Computed values

GeS, free-standing 2D crystal, +0.75% biaxial strain in its plane by GGA-PBE => electron affinity 3.32 eV
ZrPtS2Se2, free-standing 2D crystal, +3% uniaxial strain in its plane, at right angles to a shortest lattice vector by TPSS (remark: doubtful) => electron affinity 4.83 eV